First-principles data

Calculations on adsorbed SiH3SiH2SiH2 on Si-terminated NbSi2(10-12) carrying 9.1 pre-adsorbed Cl per nm² (surface cell area 1.53 nm²) with RPBE//rev-vdW-DF2 (remark: the same calculation in rev-vdW-DF2 missed its lab check on clean surfaces; the surface itself rearranges; the layer rearranges into a higher form than its reference, and a lower one may exist; an adsorbed state may be short-lived; the layer has a lower arrangement that the search missed; the search may have missed a lower arrangement of the layer; may include a further rebuilding of the surface) yield an adsorption energy difference from the bare surface (positive if weaker) of 0.67 eV.

With PBEsol on r²SCAN geometries, we obtain for Ga on W's site in WSi2 [I4/mmm] (rich limits set by the pure elements or spontaneous vacancies, ignoring other compounds) (remark: not checked against measurements; may not be converged with the cell's size) a solution energy of Ga under W-rich conditions, relative to bulk Ga of 4.29 eV and a solution energy of Ga under Si-rich conditions, relative to bulk Ga of 2.95 eV.

With r²SCAN ΔSCF on r²SCAN+rVV10 geometries, we obtain for an N atom (in C12H31MoN4; bonded to C and Mo; one of 2 alike) of reacted Mo(NtBu)2(NMe2)2 (turned into C12H31MoN4 (with H from the slab, on O)) on dimerized Si(100) (2×1) fully covered by OH/H pairs, one per dimer, with the OH groups in line along one side of the row (adsorbed at an areal density of 0.42/nm²) (remark: not checked against measurements; the surface is metastable, as it has a lower form; other products may be lower) an initial-state part of the N 1s shift (relative to N bonded to C and Mo in gaseous Mo(NtBu)2(NMe2)2) of 0.65 eV.

Calculations on gaseous YS (name: yttrium monosulfide) with binary-encounter-Bethe (BEB) theory on G0W0 levels//ωB97X-D3(BJ) (remark: not checked against measurements) yield a peak value of the total electron ionisation cross-section Q_ion of 11.9 Å² and an electron energy E_max at peak ionization cross section of 47 eV.

With PBE0-D3(BJ)//ωB97X-D3(BJ), we obtain for the product complex of the gas-phase protolysis Ti(N(CH3)2)4 + H2O2 → Ti(N(CH3)2)3(OOH) + HN(CH3)2 (spin singlet) (remark: not checked against measurements) an enthalpy relative to the separated reactants at 298 K of -129.3 kJ mol⁻¹.

Calculations on a pair of substitutional copper (replacing ruthenium) and interstitial oxygen atoms in Ru [P6_3/mmc, no. 194] (cell with 96 lattice sites, defect–defect distance 3.10 Å, 2 bridging host atoms, O 4-fold coordinated to Ru) with DFT-r2SCAN yield an excess relaxation volume of the pair over the two separated defects combined of 0.0 Å³, a maximum host-atom displacement of 0.38 Å, a Bader charge on Cu of 0.05 e, a shortest copper-ruthenium distance of 2.64 Å, a displacement of Cu from the ideal lattice site of 0.01 Å and a Bader charge on O of -0.96 e.

Calculations on arsenic replacing oxygen (AsO) in m-ZrO2 (substitutional on Wyckoff letter e (multiplicity 4), CN(Zr) = 3, CN(O) = 1, overall mean neighbour distance 2.21 Å) with DFT-r2SCAN yield a closest arsenic–oxygen distance, charge state +7 of 1.77 Å and an off-centre displacement of the As atom at charge +7 of 1.85 Å.

Calculations on a Cl atom (in Cl4Ta; bonded to Ta) of the adsorbed product of the step TaCl5 → TaCl4* + Cl* on clean (111) surface of rhodium (adsorbed at an areal density of 1.01/nm²) with PBEsol ΔSCF on r²SCAN+rVV10 geometries (remark: its lab check passed, but had no case like this; the product may have lower forms) yield a Cl 2p3/2 binding energy (referenced to the Fermi level, calibrated to one measured line) of 198.37 eV.

With DFT-HSE06, we obtain for the fluorine–vacancy complex (FO–VO) in α-quartz SiO2 (total magnetic moment 1 μB for q = 0 and 0 μB for q = -1, metastable configuration at q = 0) (remark: it has rearranged away from the named sites) a mass-weighted displacement ΔQ between charge states 0 and -1 of 7.34 amu^½ Å and a maximum ionic displacement between the 0 and -1 charge states of 0.75 Å.

With DD-r²SCAN, we obtain for C on O's site next to a vacancy of O in beta-Ga2O3 [C2/m] (on the O site with 4 Ga neighbours at a mean 2.01 Å and the O site with 3 Ga neighbours at a mean 1.87 Å, net spin 1 μB at charge +3 and 0 μB at charge +2) (remark: one charge is never the lowest (negative U); the pair isn't bound at some charges) a mass-weighted displacement ΔQ between charge states +3 and +2 of 2.55 amu^½ Å and a maximum ionic displacement between the +3 and +2 charge states of 0.16 Å.

Calculations on the reaction H2S(g) → S(surface) + H2(g) on initially unpassivated TiN(100) with sulfur adsorbed to an areal density of 5.6 atoms/nm² (0.71 nm² surface cell) with RPBE//r²SCAN+rVV10 (remark: not checked against measurements; a rebuilt layer, which a real surface needn't reach) yield an average reaction energy from zero to this coverage of -0.20 eV.

Calculations on rock salt-type AlN:Mg,V (8.33% Mg, 4.17% V, relative to all cations) (0 GPa, Al42Mg4V2N48 quasirandom supercell, single configuration) with r²SCAN+rVV10 (remark: the same calculation in HSE06 missed its lab check) yield a calculated band gap E_g (counting any defect levels) of 0.7 eV.